Na2CaPuO4 (P2/m) was studied in r2SCAN+U, where its volume equals 14.0 Å^3/atom. ZnCu3Y4 (Pmmm) was studied in r2SCAN, where its volume equals 21.2 Å^3/atom. Within r2SCAN, Zn9Mg2Ba (R-3m) is found to have a volume of 17.7 Å^3/atom. VTa2Si6 (C222) was studied in r2SCAN, where its volume equals 13.8 Å^3/atom. AlNi16Y2 (R3m) was studied in r2SCAN, where its volume equals 12.3 Å^3/atom. In4Au2Pd (R-3m) was studied in r2SCAN, where its volume equals 22.3 Å^3/atom. Within r2SCAN, SnIrV6 (Pm-3) is found to have a volume of 14.2 Å^3/atom. Within r2SCAN, ThIr2Si2 (P4/nmm) is found to have a volume of 17.3 Å^3/atom. Rb2CuICl3 (Aea2) was studied in r2SCAN+U+rVV10, where its volume equals 30.6 Å^3/atom. InZn5 (P4/mmm) was studied in r2SCAN, where its volume equals 16.3 Å^3/atom. Ba2ScGaS5 (Cmc21) was studied in r2SCAN+rVV10, where its volume equals 24.9 Å^3/atom. Within r2SCAN, La5Ge2Bi (I4/mcm) is found to have a volume of 31.9 Å^3/atom. Be2NaCs3H8 (P-3m1) was studied in r2SCAN, where its volume equals 17.1 Å^3/atom. CoMo12Si3 (Pmmm) was studied in r2SCAN, where its volume equals 14.6 Å^3/atom. Within r2SCAN, AuAgBr2F3 (P-1) is found to have a volume of 21.6 Å^3/atom. Within r2SCAN, NiVTi2 (P4/mmm) is found to have a volume of 14.4 Å^3/atom.